Simulation summary

Task: estimate the r2SCAN and r2SCAN+rVV10 result for ordered CaTe0.75S0.25 [P2/c].
Answer: highest polar longitudinal optical phonon frequency 265 cm-1